First-principles data

Calculations on the reaction SiH2I2* → SiH2I* + I* on Si-terminated IrSi(011) (axes b < a < c) precovered with 19.1 Ir per nm² (1.57 nm² cell) with rev-vdW-DF2 (remark: the surface itself rearranges; the saddle is mainly another motion than the bond's breaking) yield a d(I–Si) at the transition state for the bond being cleaved of 2.50 Å, a magnitude of the imaginary frequency at the transition state in the rigid-slab approximation of 78 1/cm, a net charge on the adsorbate at the saddle point (Bader partitioning) of 0.38 e and a ZPE(TS) − ZPE(reactant state) of -0.02 eV.